LC-ωPBE-D3(BJ)/SMD//B3LYP-D4 predicts that the rupture of the Ti–O linkage of TiF₃–OSi(OH)₃ (a molecular model of titanium silicate) on reaction with HCl in water (extra explicit H2O: 3, etchant: 1 mol/L, preassociated, pathway: metal binds incoming ligand first) (remark: this method missed its lab check; rough, as its top isn't a saddle; the metal has fewer neighbors than in many solids, so may react far more easily than its film; the metal may hold too few waters; ωB97M-V's barriers on metals are below measured ones; forms with a further bridge, which can be much lower, were left out) has a Gibbs free energy barrier at 25 °C (largest rise from the reactants or any preceding minimum) of 38.8 kJ mol⁻¹ and a log10 of the pseudo-first-order Eyring rate constant per bond in s⁻¹ at 25 °C and 1 mol/L preassociated etchant of 6.0.
ωB97M-V/C-PCM//B3LYP-D4 predicts that the aqueous-phase hydrolysis of the Cd-Te linkage by H₃O⁺ in the Cd(OH)(H₂O)₂-TeH cluster representing CdTe (hydrolysis reaction, 3 additional explicit waters, etchant concentration 1 mol/L) (remark: this method missed its lab check; the metal has fewer neighbors than in many solids, so may react far more easily than its film; the metal may hold too few waters; ωB97M-V's barriers on metals are below measured ones) has a Gibbs free energy barrier at 25 °C (largest rise from the reactants or any preceding minimum) of 42.3 kJ mol⁻¹ and a base-10 logarithm of the per-bond Eyring rate in s⁻¹ at 25 °C and an etchant concentration of 1 mol L⁻¹ of 5.4.